Computed values

r2SCAN+rVV10 predicts that the reaction O-AlMe(OiPr)* + H → O-AlMe* + iPrOH (ligand's removal by a hydrogen atom; following O-H* + AlMe2(OiPr) → O-AlMe(OiPr)* + CH4; the grafted Al is bonded to one O and one OH of the surface) on α-cristobalite SiO<sub>2</sub>(101) with single silanols (one OH per surface Si) at 4.9 per nm² (in-plane supercell area 1.63 nm²) (remark: not checked against measurements) has an adsorption energy before reaction (negative if bound) of -0.09 eV, a reaction energy (from the separated reactants to the separated products) of 0.99 eV, a reaction energy (from the separated reactants to the adsorbed products, before desorption) of 0.31 eV and a desorption energy of the gaseous product of 0.68 eV.